Computed values

We ran r²SCAN on AlB2-type NbB2 and found that its N(E) within ~0.2 eV of EF is 0.338 states/eV per atom and its Fermi velocity averaged over the Fermi surface is 8.424 10⁵ m/s. When ordered Sn0.25Ge0.75Te (space group Pmmm, orthorhombic) is calculated with rSCAN, the formation energy from the elements is -0.05 eV atom⁻¹. When a sheet of TaSSe (on the lattice of MoSSe) is calculated with optB88-vdW (remark: doubtful), the WF is 5.88 eV. We ran GGA-PBEsol on MnFe5Co6 (space group Cmmm, orthorhombic) (remark: doubtful) and found that its magnetic moment per atom is 1.28 μB per atom.